Q: What does SCAN give for orthorhombic InTlNa<sub>2</sub>Br<sub>4</sub> (Imma) (remark: doubtful: it includes the strain energy of another functional's geometry)?
A: The energy of formation is -1.4 eV per atom.